First-principles data

compound  space group  system  method  remark  hole mass (harmonic mean over directions) [m_e]
PbF2  Fm-3m  +2.4% biaxial strain in the (001) plane, other dimensions held  GGA-PBE  doubtful  5.112